At the r2SCAN level, C on O's site in a stack of monoclinic HfO2(001) between Ti3AlC(001) electrodes (9.2 Å from the electrode's outer plane at interface 1, in the monoclinic HfO2, at a site bonded to 3 Hf, 7.5×10¹³ per cm²) (remark: one site in one model; includes a wider rearrangement of the stack; a lone defect's would differ; far spins add noise; not checked against measurements) shows a defect formation energy with E_F fixed at the electrode's Fermi level and graphite and O₂ molecules as reservoirs of 6.26 eV.